crystal & symmetry & theory & result \\
\hline
YbIn2Se4 & Cccm & r2SCAN+rVV10 & elastic constant (C11) 115 GPa; elastic constant (C12) 22.0 GPa; elastic constant (C13) 24.3 GPa; elastic constant (C22) 56.5 GPa; elastic constant (C23) 21.1 GPa; elastic constant (C33) 70.7 GPa \\
La2CuGa3 & Pmm2 & r2SCAN & elastic constant (C44) 31.0 GPa; elastic constant (C55) 29.8 GPa; elastic constant (C66) 37.6 GPa \\
Y$_{2}$Cu$_{2}$P$_{3}$ & C2/m, monoclinic & r2SCAN & elastic constant (C11) 204 GPa; elastic constant (C12) 42.7 GPa; elastic constant (C13) 64.8 GPa; elastic constant (C22) 198 GPa; elastic constant (C23) 68.2 GPa; elastic constant (C33) 181 GPa \\
FeMoO7Sr3 & I4mm & r2SCAN+U & elastic constant (C11) 255 GPa; elastic constant (C12) 76.0 GPa; elastic constant (C13) 82.8 GPa; elastic constant (C33) 180 GPa; elastic constant (C44) 55.3 GPa; elastic constant (C66) 76.6 GPa \\
Pd2O3 & C2/m & r2SCAN & elastic constant (C44) 45.5 GPa; elastic constant (C55) 75.1 GPa; elastic constant (C66) 43.0 GPa; elastic constant (C15) 29.8 GPa; elastic constant (C25) 16.7 GPa; elastic constant (C35) 1.0 GPa \\
Al$_{3}$CrO$_{6}$ & R3, rhombohedral & r2SCAN+U & elastic constant (C11) 468 GPa; elastic constant (C12) 162 GPa; elastic constant (C13) 135 GPa; elastic constant (C33) 453 GPa; elastic constant (C44) 149 GPa; elastic constant (C14) 12.6 GPa \\
CeIrAl & Pnma, orthorhombic & r2SCAN & elastic constant (C44) 54.3 GPa; elastic constant (C55) 38.2 GPa; elastic constant (C66) 27.4 GPa \\
ZnO2 & Pa-3 & r2SCAN & elastic constant (C11) 257 GPa; elastic constant (C12) 118 GPa; elastic constant (C44) 73.5 GPa \\